| Compound | Symmetry | experiment | Theory | Result |
|---|---|---|---|---|
| Cs2H6TeO6Cl2 | P21/c | - | the Bethe-Salpeter equation (on r2SCAN's bands) | total oscillator strength of the lowest bright exciton 0.15 per nm³; exciton singlet–triplet splitting 374.3 meV; oscillator strength of the first bright exciton along its strongest polarization direction 0.4 per nm³; BSE binding energy of the lowest singlet exciton 1.717 eV; energy of the first bright exciton relative to the lowest singlet exciton 368 meV; energy difference ΔE between the first non-dark singlet state and the lowest singlet state 368 meV |
| Sc2H2S | P-3m1 | - | r2SCAN meta-GGA | total magnetic moment per atom 0.00 μ_B/atom |
| PtSnS | P213 | PtSnS (orthorhombic): density 10.06 g/cm³ (X-ray density) | r2SCAN+rVV10 | ρ_calc 9.93 g/cm3; signed distance to the hull of all other phases (positive above) -115 meV/atom; cohesive energy 4.90 eV/atom |
| CaTiSiO5 | C2/c | - | DD-r2SCANH | DD-r2SCANH minimum direct gap minus fundamental gap 0.09 eV |
| Hg3PoF6 | R-3 | - | HSE06 hybrid DFT | calculated minimum direct band gap 2.90 eV |
| κ-Co3AlC | Pm-3m | - | r2SCAN meta-GGA | photon-energy span of the hyperbolic band 0.00 eV; chroma C* 6; CIELAB lightness 77; CIELAB red–green component 2; yellowness (b*) 5; minimum plasma energy over polarizations 3.82 eV |
| water | P42nm | - | r2SCAN+rVV10 | total magnetic moment per atom 0.00 μ_B/atom |
| Sr4CoTaO8 | Cmmm | - | r2SCAN meta-GGA | total magnetic moment per atom 0.00 μ_B/atom |
| CsCuS | Cmcm | - | r2SCAN+rVV10 | ρ_calc 3.88 g/cm3; cohesive energy 3.55 eV/atom |
| Sn3O2F2 | P-421c | - | r2SCAN meta-GGA | formation energy -1.79 eV/atom |
| KBe2Br3Cl2 | C2 | - | HSE06 hybrid DFT | calculated minimum direct band gap 6.40 eV |
| Ca2Pd2Hg | Immm | - | r2SCAN meta-GGA | photon-energy span of the hyperbolic band 0.00 eV; chroma C* 10; CIELAB lightness 77; CIELAB red–green component -1; yellowness (b*) 10; minimum plasma energy over polarizations 4.50 eV |
| Bi2MgI2 | P-3m1 | - | HSE06 with spin-orbit coupling | HSE06 band gap including spin–orbit coupling 0.39 eV; topological bandgap E_g,topo (HSE06) 0.39 eV |
| Ta2Co2NiGe | Cmcm | - | DFT (PBEsol) | volume 12.8 Å³ per atom |
| Ba(BF4)2 | C2/m | - | r2SCAN+rVV10 | ρ_calc 3.83 g/cm3; signed distance to the hull of all other phases (positive above) -91 meV/atom; cohesive energy 5.53 eV/atom |
| Mg3Pd2AgH3 | Pmmm | - | r2SCAN meta-GGA | volume 12.3 Å³ per atom |
| Au5Ga4Sb3 | R-3m | - | DFT (PBEsol) | calculated band gap 0.00 eV |
| Na3YI6 | R3 | - | the Bethe-Salpeter equation (on r2SCAN's bands) | BSE binding energy of the lowest singlet exciton 1.203 eV; energy of the first bright exciton relative to the lowest singlet exciton 63 meV; total oscillator strength of the lowest bright exciton 0.13 per nm³; oscillator strength of the first bright exciton along its strongest polarization direction 0.4 per nm³; exciton singlet–triplet splitting 155.8 meV |
| cubic perovskite cesium tin fluoride | - | - | HSE06 hybrid DFT | calculated minimum direct band gap 2.20 eV |
| Sr6GaGe | P-6 | - | anisotropic Eliashberg theory in PBEsol | superconducting critical temperature T_c (anisotropic Migdal–Eliashberg) 0.0 K |
| NaAgAs2Te4 | C2/m | - | r2SCAN+rVV10 | volume 27.4 Å³ per atom |
| TiNbSbO6 | P-1 | - | r2SCAN meta-GGA | formation energy -2.64 eV/atom |
| AgBiO2 | R-3m | - | HSE06 hybrid DFT | formation energy -0.64 eV/atom |
| Ni3Pd3Si2P | P-62m | - | DFT (PBEsol) | ρ(300 K) for 8 nm × 8 nm wire 31.7 μΩ·cm |